Simulation summary

When Zr<sub>3</sub>ON (R-3) is calculated with r2SCAN, the resistivity ρ at 300 K is 82.2 micro-ohm cm. We ran r2SCAN on intermetallic PdIn (P6/mmm) and found that its ab-plane electron-phonon resistivity at room temperature is 30.35 micro-ohm cm, its e-ph resistivity at room temperature (I ∥ c) is 4.863 micro-ohm cm, its electron-phonon coupling parameter is 0.317 and its 300 K electron mean free path is 13.23 nm. When CsScSeTe (R3m) is calculated with HSE06, the calculated minimum direct energy gap is 2.264 eV. When the strontium nitride SrN (C2/m) is calculated with HSE06, the calculated energy gap is 0.00 eV. We ran MS-PBEl on intermetallic InGa<sub>2</sub>Sn (Fm-3m) (remark: doubtful) and found that its density of electronic states g(E) within roughly 0.2 eV on either side of the Fermi level is 0.380 states/eV per atom. We ran HSE06 on the rhodium antimonide Rh<sub>2</sub>Sb (Fm-3m) and found that its formation energy per atom is -0.56 eV atom⁻¹. When the indium scandium aluminum antimonide InScAl<sub>2</sub>Sb<sub>4</sub> (I-4) is calculated with HISS, the conduction-band effective mass is 0.34 m₀. When ordered Mg<sub>0.5</sub>Hg<sub>0.5</sub>Te (P-4m2) is calculated with HSE06, the calculated minimum direct energy gap is 1.393 eV.